Calculations on Te on S's site in Ge4Se3S (P-1) (an ordered alloy) with HSE06 hybrid DFT yield a minimum Te–Ge interatomic distance in charge state 0 of 2.71 Å and a displacement of Te from the lattice site in charge state 0 of 0.17 Å.